Calculated properties

Calculations on a Cl atom (in Cl4Ta; bonded to Ta, and to In of the surface) of reacted TaCl5 (split into Cl4Ta (on In and O) and Cl (on Ga)) on amorphous InGaZnO4 with 6.9 OH per nm² (coverage 0.86 per nm²) with PBEsol ΔSCF on r²SCAN+rVV10 geometries (remark: its lab check passed, but had no case like this; one small patch, and a learned potential made the glass; the surface is metastable, as it has a lower form; other products may be lower) yield a binding energy E_b of the chlorine 2p3/2 level with respect to the vacuum level of the surface without adsorbates (calibrated to one measured line) of 203.36 eV.
With transition-state theory on rev-vdW-DF2//r²SCAN+rVV10, we obtain for trimethylaluminium adsorbed on a full inhibitor layer of acetic acid (bound by AcOH + OH* → C2H3O2* + H2O; 3.4 per nm²), less one molecule per cell, on OH-terminated amorphous SiO2 (4.1 OH nm⁻²) (1.45 nm² supercell) (remark: not checked against measurements; one patch of a glass that a learned potential made; the slab has a lower form; with estimated vibrations) an activation energy of non-dissociative desorption at 250 °C (Arrhenius) of 0.93 eV, a lg(k_des/s⁻¹), molecular desorption, T = 150 °C of 7.5, a lg(k_des/s⁻¹), molecular desorption, T = 250 °C of 9.6 and a lg(k_des/s⁻¹), molecular desorption, T = 350 °C of 11.0.